Crystal & Space group & Method & Result \\
\hline
MnCo5Ni2 & I4/mmm & PBEsol & C13 166.4 GPa; C33 282.4 GPa; C44 169.2 GPa; maximum local spin moment 2.452 Bohr magnetons; Poisson's ratio (Hill) 0.275; polycrystalline longitudinal elastic wave velocity v$_{l}$ 6.287 km/s \\
strontium lead chloride SrPbCl$_{4}$ & P4/mmm & optB88-vdW & C13 22.71 GPa; C33 69.83 GPa; C44 7.58 GPa; Poisson's ratio (Hill) 0.355; polycrystalline longitudinal elastic wave velocity v$_{l}$ 3.627 km/s; speed of sound (shear waves, polycrystal) 1.722 km/s \\
scandium hafnium phosphide ScHfP$_{2}$ & P4/mmm & PBEsol & C13 39.65 GPa; C33 313.6 GPa; C44 56.38 GPa; ħω_p (directional average) 5.557 eV; unscreened plasma energy in the basal plane 5.515 eV; Drude plasma energy ħω_p along the c axis 5.641 eV \\
Rb$_{2}$CdF$_{2}$I$_{2}$ & I4/mmm & BEEF-vdW & C13 4.93 GPa; C33 19.00 GPa; C44 4.60 GPa; Poisson's ratio (Hill) 0.268; polycrystalline longitudinal elastic wave velocity v$_{l}$ 2.424 km/s; speed of sound (shear waves, polycrystal) 1.364 km/s \\
intermetallic CaLaPtCu & P3m1 & PBEsol & C13 47.33 GPa; C33 117.2 GPa; C44 23.20 GPa; ħω_p (directional average) 3.152 eV; unscreened plasma energy in the basal plane 2.665 eV; Drude plasma energy ħω_p along the c axis 3.949 eV \\
intermetallic Nb$_{2}$TaRh & P4/mmm & PBEsol & C13 164.3 GPa; C33 312.2 GPa; C44 70.17 GPa; ħω_p (directional average) 5.317 eV; unscreened plasma energy in the basal plane 5.558 eV; Drude plasma energy ħω_p along the c axis 4.801 eV \\
Cd$_{2}$Zn$_{3}$SeTe$_{4}$ & R3m & PBEsol & C13 30.72 GPa; C33 86.57 GPa; C44 16.77 GPa; Poisson's ratio (Hill) 0.322; polycrystalline longitudinal elastic wave velocity v$_{l}$ 3.592 km/s; speed of sound (shear waves, polycrystal) 1.843 km/s \\
intermetallic RuCu$_{3}$Ni$_{2}$ & P3m1 & PBEsol & C13 125.0 GPa; C33 345.4 GPa; C44 60.31 GPa; maximum local spin moment 0.524 Bohr magnetons; Poisson's ratio (Hill) 0.353; polycrystalline longitudinal elastic wave velocity v$_{l}$ 5.523 km/s \\
magnesium cadmium tungsten oxide MgCd$_{2}$WO$_{6}$ & R3 & PBEsol & C13 86.08 GPa; C33 161.9 GPa; C44 65.41 GPa; Poisson's ratio (Hill) 0.293; polycrystalline longitudinal elastic wave velocity v$_{l}$ 5.402 km/s; speed of sound (shear waves, polycrystal) 2.923 km/s \\
intermetallic Ag$_{10}$CoNi & I4/mmm & PBEsol & C13 118.4 GPa; C33 149.5 GPa; C44 63.45 GPa; maximum local spin moment 1.718 Bohr magnetons; Poisson's ratio (Hill) 0.361; polycrystalline longitudinal elastic wave velocity v$_{l}$ 4.141 km/s \\
Zn$_{4}$Se$_{3}$Te & R3m & PBEsol & C13 35.65 GPa; C33 110.9 GPa; C44 23.64 GPa; Poisson's ratio (Hill) 0.303; polycrystalline longitudinal elastic wave velocity v$_{l}$ 4.198 km/s; speed of sound (shear waves, polycrystal) 2.232 km/s \\
Cd$_{2}$Zn$_{2}$SSe$_{3}$ & P3m1 & PBEsol & C13 40.41 GPa; C33 110.2 GPa; C44 16.40 GPa; Poisson's ratio (Hill) 0.347; polycrystalline longitudinal elastic wave velocity v$_{l}$ 4.025 km/s; speed of sound (shear waves, polycrystal) 1.948 km/s \\
rubidium dibromoiodide & R$\bar{3}$m & HSEsol & C13 5.67 GPa; C33 18.60 GPa; C44 5.73 GPa; Poisson's ratio (Hill) 0.329; polycrystalline longitudinal elastic wave velocity v$_{l}$ 1.951 km/s; speed of sound (shear waves, polycrystal) 0.985 km/s \\
intermetallic Y$_{2}$ZnIn & P4/mmm & PBEsol & C13 55.40 GPa; C33 90.98 GPa; C44 56.18 GPa; Poisson's ratio (Hill) 0.270; polycrystalline longitudinal elastic wave velocity v$_{l}$ 4.278 km/s; speed of sound (shear waves, polycrystal) 2.402 km/s \\
HfTiN$_{2}$S & I4mm & LDA & C13 107.4 GPa; C33 242.6 GPa; C44 4.43 GPa; Poisson's ratio (Hill) 0.412 \\
NbRhPtPd & I-4m2 & PBEsol & C13 209.6 GPa; C33 384.3 GPa; C44 147.9 GPa; ħω_p (directional average) 4.524 eV; unscreened plasma energy in the basal plane 4.348 eV; Drude plasma energy ħω_p along the c axis 4.856 eV \\
sodium rhodium selenide NaRhSe$_{2}$ & R$\bar{3}$m & LDA & C13 40.54 GPa; C33 64.76 GPa; C44 25.23 GPa; Poisson's ratio (Hill) 0.293; polycrystalline longitudinal elastic wave velocity v$_{l}$ 4.102 km/s; speed of sound (shear waves, polycrystal) 2.221 km/s \\
KHI$_{2}$ & I4/mcm & HSE06 & C13 4.18 GPa; C33 11.99 GPa; C44 3.12 GPa; Poisson's ratio (Hill) 0.277; polycrystalline longitudinal elastic wave velocity v$_{l}$ 2.144 km/s; speed of sound (shear waves, polycrystal) 1.191 km/s \\
intermetallic Hf$_{2}$WPd & P4/mmm & BEEF-vdW & C13 119.2 GPa; C33 212.5 GPa; C44 68.43 GPa; Poisson's ratio (Hill) 0.330; polycrystalline longitudinal elastic wave velocity v$_{l}$ 4.066 km/s; speed of sound (shear waves, polycrystal) 2.050 km/s \\
HfZr$_{2}$S$_{4}$Se$_{2}$ & P$\bar{3}$m1 & rVV10 & C13 11.42 GPa; C33 42.92 GPa; C44 10.27 GPa; Poisson's ratio (Hill) 0.240 \\
intermetallic MoAg$_{2}$Cu & I4/mmm & PBEsol & C13 153.3 GPa; C33 213.4 GPa; C44 86.71 GPa; ħω_p (directional average) 3.248 eV; unscreened plasma energy in the basal plane 3.336 eV; Drude plasma energy ħω_p along the c axis 3.062 eV \\
Cs4KH5 & R-3m & PBEsol & C13 6.71 GPa; C33 19.26 GPa; C44 10.21 GPa; Poisson's ratio (Hill) 0.210; polycrystalline longitudinal elastic wave velocity v$_{l}$ 2.508 km/s; speed of sound (shear waves, polycrystal) 1.520 km/s \\
ZnNi2Ga & P4/mmm & PBEsol & C13 163.0 GPa; C33 199.1 GPa; C44 107.7 GPa; Poisson's ratio (Hill) 0.342; polycrystalline longitudinal elastic wave velocity v$_{l}$ 5.359 km/s; speed of sound (shear waves, polycrystal) 2.629 km/s \\
La$_{4}$Sb$_{2}$S$_{3}$ & P$\bar{3}$m1 & HSE06+D3(BJ) & C13 28.80 GPa; C33 47.44 GPa; C44 6.02 GPa; Poisson's ratio (Hill) 0.374 \\